Computed values

Crystal; Case; Theory; Remark; Transition-state destabilisation relative to the clean surface, both energies referenced to the gas (positive = less stable) [eV]
reaction MoCl* → Mo* + Cl* on Mo(321) precovered with 7.2 Cl per nm²; 1.11 nm² of surface per periodic cell; optB88-vdW//rev-vdW-DF2; "the same calculation in rev-vdW-DF2 missed its lab check on clean surfaces' barriers; the barrier may be far too high, as the path may not begin at the reactant's lowest pose; the saddle has no imaginary mode on a rigid slab; the layer rearranges into a higher form than its reference, and a lower one may exist"; 2.53
H₂* → 2 H* on acac-precovered Rh(111) (1.3 acac/nm²); 1.57 nm² cell, acac: acetylacetonate; RPBE//rev-vdW-DF2; the clean surface's cell may differ in width; 0.05
reaction NH3* → NH2* + H* on Ru(0001) precovered with 1.3 chd per nm²; 1.59 nm² cell, chd: 1,3-cyclohexadiene; optB88-vdW//rev-vdW-DF2; "the same calculation in rev-vdW-DF2 missed its lab check on clean surfaces' barriers; the search may have missed a lower arrangement of the layer; the clean surface's cell may differ in width"; 0.12
the reaction Ir(acac)3* → Ir(CH3C(O)CC(CH3)O)(acac)2* + H* on Ir(111) precovered with 23.6 B per nm²; 1.61 nm² cell, acac: acetylacetonate; r2SCAN+rVV10//rev-vdW-DF2; "the same calculation in rev-vdW-DF2 missed its lab check on clean surfaces' barriers; the search may have missed a lower arrangement of the layer; the clean surface's cell may differ in width"; 2.29